Calculated properties

Calculations on a surface Hf atom (bonded to 5 O and N, and to N of the adsorbate; 1.2 Å below the adsorbate-free surface's top heavy atom) beside intact adsorbed aniline on aminated monoclinic HfO2(001), with 3.8 bridging NH2 and 3.8 bridging OH per nm² (coverage 0.95 per nm²) with HSE06 ΔSCF on r²SCAN+rVV10 geometries (remark: its lab check passed, but had no case like this; the surface is metastable, as it has a lower form; less sure for a transition metal in a compound) yield a core-level Hf 4f7/2 binding-energy shift (relative to the substrate's own line) of -0.22 eV.